C1 Si1 Ta1 V1 in P-3m1 | DFT (PBEsol) | elastic stiffness c33 330.0 GPa | elastic stiffness c44 196.8 GPa | Poisson's ratio from the Hill-averaged bulk and shear moduli 0.286 | longitudinal sound speed in the polycrystalline material 6.383 km/s | transverse wave speed c_T in a polycrystalline solid 3.494 km/s | Debye temperature from elastic wave velocities 502.4 K
GdGeO in C2/m | SevenNet-l3i5 (machine-learned potential) | bulk modulus B 95 GPa
N6 Ta2 Ti1 W3 in P3m1 | DFT (PBEsol) | E_f -0.90 eV atom⁻¹
Ba1 K1 O6 V2 in Fm-3m | DFT (LDA) (remark: doubtful: it includes the strain energy of another functional's geometry) | E_f -2.83 eV atom⁻¹
S1 Sb2 Te2 in C2/m | rVV10 | cell volume per atom 31.0 Å^3/atom
Ga1 S3 Sb3 Se3 in R3 | SevenNet-l3i5 (machine-learned potential) (remark: doubtful: it relaxed to a cell whose proportions differ from the given one's by over 8%) | E_f -0.26 eV atom⁻¹
LiGaTe2 in P-4m2 | MGGAC (remark: doubtful) | reciprocal of the direction-averaged inverse hole effective mass 0.490 m_0
Br3 Cu1 Fr4 in Cmmm | hybrid DFT (HSE06) | E_f -1.29 eV atom⁻¹
Mg3 O4 Zn1 in Pmm2 | DFT (r2SCAN) | κ_l,avg (300 K) 28.06 W m⁻¹ K⁻¹ | mean κ_lat of the monoisotopic crystal at T = 300 K 29.01 W m⁻¹ K⁻¹
Al1 Mg2 Ti1 in F222 | DFT (PBEsol) (remark: doubtful: it relaxed to a cell whose proportions differ from the given one's by over 8%) | N(E) within ~0.4 eV of E_F 1.041 states/eV per atom | spin polarization around the Fermi energy 4.98 % | highest zone-center phonon frequency of the computed cell 312.7 1/cm | largest local spin magnetic moment μ_spin 0.181 Bohr magnetons | formation energy referenced to the I4/mmm phases of Ti3Al and Mg3Al 154.5 meV atom⁻¹
S2 Sn1 Te2 V1 in P3m1 | rVV10 | lowest optical-branch frequency at the BZ center (negative for an imaginary mode) 23.85 1/cm
ZrPt2S2Te4 in P3m1, +0.75% biaxial strain in the (0001) plane | r²SCAN+rVV10+SOC | cell volume per atom 24.3 Å^3/atom
ZrAuCl6 in P-1, -2% biaxial strain in the (010) plane | HSE06+D3(BJ) | cell volume per atom 24.0 Å^3/atom
Au1 S2 Sc1 in P3m1 | DFT (PBEsol) | electron band mass 0.79 m_0
Na2 P1 Se4 Tl1 in I-42m | DFT (LDA) | cell volume per atom 25.8 Å^3/atom
ZnIn2SnO6 in R3, -1.2% uniaxial strain along [0001] | r²SCAN+rVV10 | cell volume per atom 11.9 Å^3/atom
SrPd in R-3m | DFT (r2SCAN) | E_f -0.51 eV atom⁻¹
CaHgBr2 in R-3m | hybrid DFT (HSE06) (remark: doubtful) | electron band mass 0.45 m_0
Sc3 Se1 Te2 in P-3m1 | DFT (PBEsol) | E_f -1.33 eV atom⁻¹
MoAlB4 in P6/mmm, -1.6% uniaxial strain along [1-100] | PET-OMat-S (machine-learned potential) | lowest optical-branch frequency at the BZ center (negative for an imaginary mode) 145.3 1/cm
Ga1 O2 P1 S2 in P1 | WC | E_f -1.26 eV atom⁻¹
O4 Pb3 Zn1 in Pmm2, on the lattice of ZnSn3O4 | rVV10 (remark: without LO-TO splitting) | maximum zone-center phonon frequency (no LO-TO splitting) 576 1/cm
Cr1 F6 Ni1 in R-3 | PET-OMat-S (machine-learned potential) | cell volume per atom 12.7 Å^3/atom
Ga1 Gd3 O1 in Pm-3m | hybrid DFT (HSE06) (remark: not the ground state) | computed E_g 0.00 eV
Ba3 S6 Ti2 in I4/mmm | optB88-vdW | computed E_g 0.00 eV
Mg3 Mn3 Se4 Te2 in P3m1, on the lattice of Mg3Zn3Se4Te2 | DFT (r2SCAN) | largest local spin magnetic moment μ_spin 4.492 Bohr magnetons
Al2 Ga1 In1 N4 in R-3m, -1% biaxial strain in the (0001) plane | vdW-DF3-opt1 | computed direct band gap 2.564 eV
Ba3 Ga2 O6 in I4/mmm | PET-MAD-S 1.6 (machine-learned potential) | bulk modulus B 104 GPa
Br6 Cd1 Ir1 Rb1 in P312 | HISS | G_H 6.84 GPa | Hill Young's modulus E_H 17.93 GPa | elastic stiffness c11 35.98 GPa | elastic stiffness c12 17.21 GPa | elastic stiffness c13 9.21 GPa | elastic stiffness c33 15.58 GPa
Ca1 La2 O6 Ti1 in R3 | DFT (r2SCAN) (remark: doubtful) | lowest optical-branch frequency at the BZ center (negative for an imaginary mode) 51.84 1/cm | ⟨ε_∞⟩ 4.741 | long-wavelength index of refraction (isotropic average) 2.178 | linear birefringence (e-ray index minus o-ray index) -0.054
Be1 O1 in P4_2/mnm, at 2.5 GPa | HSEsol | computed E_g 9.05 eV [experimental value: Be1 O1 (P63mc) at ambient pressure: band gap 10.4 eV]
I4 Mn1 Rb2 in I4/mmm, -1.5% biaxial strain in the (001) plane | hybrid DFT (HSE06) | out-of-plane strain ε_⊥ for the (001) orientation 1.099 %